First-principles data

1. CsKLiSb in R3m: PET-OMat-S (machine-learned potential) bulk modulus 6 GPa
2. CoMn7 in Fm-3m: HSE06 (remark: doubtful) formation energy 0.18 eV/atom
3. ordered In0.6Al0.4As in I-4m2, tetragonal, on the lattice of In3Al2P5: PBEsol lowest optical phonon at the zone centre (negative if imaginary) 21.93 cm⁻¹
4. hafnium aluminum sulfide (HfAlS) in P4/nmm, tetragonal: PBEsol bulk modulus 125 GPa
5. Sc-Hf-Mo compound ScHfMo4 in F-43m, cubic, at 10 GPa: PBEsol density of states within about 0.2 eV of the Fermi level 0.698 states/eV per atom
6. Sn2GePb5 in Cmm2, orthorhombic, +1% biaxial strain in the (001) plane: PBEsol (remark: without LO-TO splitting) highest zone-center phonon frequency 183 cm-1
7. KAuO2 in C2/m: RS-DDH calculated smallest direct gap 4.329 eV, median energy of the optical transitions 9.092 eV
8. Hf3S2SeTe3 in R3, rhombohedral, -2% biaxial strain in the (0001) plane: rVV10 density of states within about 0.2 eV of the Fermi level 0.276 states/eV per atom, energy relative to the unstrained cell 7.416 meV/atom, mean in-plane stress, positive in tension -2.287 GPa
9. K2AcScSe4 in P2/m: WC calculated band gap 1.64 eV
10. rock salt BeS: PBEsol formation energy -0.62 eV/atom; vs experimental value: BeS (sphalerite, F-43m): formation enthalpy = -56.1 kcal/mol (powder)
11. Ca6SnPbNF in F-43m, cubic: PBEsol bulk modulus 48 GPa
12. calcium rhodium cobalt phosphide (CaRhCoP2) in I-4m2, tetragonal: HSE06 formation energy -0.95 eV/atom
13. RbLiMg3O4 in Cm: PBEsol lowest optical phonon at the zone centre (negative if imaginary) 95.81 cm⁻¹, mean electronic relative permittivity 3.183, long-wavelength refractive index (mean over directions) 1.784
14. Zr4NiCu in Cmmm: PBEsol volume 18.3 Å³/atom
15. strontium oxide (SrO2) in Immm, orthorhombic, at 5 GPa: optB88-vdW calculated band gap 1.97 eV
16. CuAlSTe in Cc, monoclinic, +2% biaxial strain in the (001) plane: AM05 calculated smallest direct gap 1.186 eV